Simulation summary

second transition state in the aqueous cleavage of the Zr-N bond of Zr(OH)3-NHZr(OH)3 (a cluster model of the oxidised surface of a nitride of Zr) by F⁻, 3 further explicit waters, etchant at 1 mol/L, a path on which the metal first binds the new group; at this point: Zr-N breaks; B3LYP-D4/C-PCM; Zr-N distance (bond to the leaving group): 3.271 Å; magnitude of the imaginary frequency: 110 cm-1
gaseous Zr(NMe2)⁺, triplet, rearranged, cation of: (dimethylamido)zirconium; ωB97X-D3(BJ); Zr-N distance: 1.918 Å
gaseous Zr(NMe2)(OH)2⁻, singlet, anion of: (dimethylamido)dihydroxozirconium; ωB97X-D3(BJ) (remark: more diffuse functions might bind the anion more); Zr-N distance: 2.058 Å; Zr-O distance (center to ligand): 1.978 Å; N-Zr-O angle: 112 degrees; O-Zr-O angle: 136 degrees
intermediate in the aqueous cleavage of the Zr-N bond of Zr(OH)3-NHZr(OH)3 (a cluster model of the oxidised surface of a nitride of Zr) by HF with H3O⁺, 3 further explicit waters, etchant at 1 mol/L, its parts already together, a path on which the metal first binds the new group; at this point: with the bond whole and a new group other than water on the metal; B3LYP-D4/C-PCM; Zr-N distance (bond to the leaving group): 2.331 Å; Zr-F distance (new bond): 1.991 Å; angle between the new bond and the bond to the leaving group: 85 degrees
the product complex of the gas-phase reaction Zr(N(CH3)2)4 + Si(NH2)4 → Zr(NHSi(NH2)3)(N(CH3)2)3 + HN(CH3)2, singlet; second reactant: a molecular model of an amino group; surface modeled: silicon nitride; ωB97X-D3(BJ); Zr-N distance (bond that the reaction breaks): 2.50 Å; Zr-N Mayer bond order (bond that the reaction breaks): 0.27; H-N distance (bond that the reaction breaks): 2.78 Å; H-N Mayer bond order (bond that the reaction breaks): 0.00; Zr-N distance (bond that the reaction forms): 2.17 Å; Zr-N Mayer bond order (bond that the reaction forms): 0.77
the first transition state in the aqueous cleavage of the Zr-N bond of ZrF3-NHZr(OH)3 (a cluster model of the oxidised surface of a nitride of Zr) by HCl, 3 further explicit waters, etchant at 1 mol/L, its parts already together, a path on which the metal first binds the new group; at this point: Zr-Cl forms; B3LYP-D4/C-PCM; Zr-N distance (bond to the leaving group): 2.302 Å; magnitude of the imaginary frequency: 38 cm-1; Zr-Cl distance (forming bond): 3.495 Å; angle between the forming bond and the bond to the leaving group: 71 degrees
ZrCl4 + N2H4 → Zr(NH2NH)Cl3 + HCl (gas-phase protonolysis); ωB97X-D3(BJ); Zr-N distance (new bond in the first product): 1.99 Å; Zr-N Mayer bond order (new bond in the first product): 1.32; Hirshfeld charge on the Zr in the first product: 0.61 e; H-Cl distance (new bond in the second product): 1.28 Å; H-Cl Mayer bond order (new bond in the second product): 0.99
gaseous Zr(NEtMe)2, name: bis(ethylmethylamido)zirconium; ωB97X-D3(BJ) (remark: a ground state's spin is unsure); Zr-N distance (center to ligand): 2.011 Å; N-Zr-N angle: 127 degrees